compound; case; method; remark; barrier to permeation (highest point of the easiest path through the glass, relative to the free gas) [eV]; barrier to diffusion (highest point of the easiest path through the glass, relative to the lowest site) [eV]
low-density SiO₂ glass; one CH4 molecule, at one cell's bottleneck, in a ring of 9 Si and 9 O atoms, centred 2.62 Å from the nearest atom of the undisturbed glass, closest contact H to O 2.24 Å; r²SCAN on r²SCAN+rVV10 geometries; "not checked against measurements; the glass is a bond-switching model"; 0.25; 0.35